Calculated properties

When BaLa2ZnO5 [I4/mcm] is calculated with DFT-r2SCAN, the mean on site force constant (Ba) is 86 N/m, the mean on site force constant (La) is 197 N/m, the mean on site force constant (Zn) is 195 N/m and the mean on site force constant (O) is 123 N/m.

We ran DFT-r2SCAN on Cu2GaBSe4 [I-4] and found that its mean on site force constant (Cu) is 68 N/m, its mean on site force constant (Ga) is 156 N/m, its mean on site force constant (B) is 176 N/m and its mean on site force constant (Se) is 172 N/m.

We ran DFT-r2SCAN on YTaO4 (yttrium orthotantalate) [P21/c] and found that its mean on site force constant (Y) is 215 N/m, its mean on site force constant (Ta) is 492 N/m and its mean on site force constant (O) is 221 N/m.

When Na3TaF8 (sodium octafluorotantalate) [C2/c] is calculated with DFT-r2SCAN, the mean on site force constant (Na) is 54 N/m, the mean on site force constant (Ta) is 686 N/m and the mean on site force constant (F) is 143 N/m.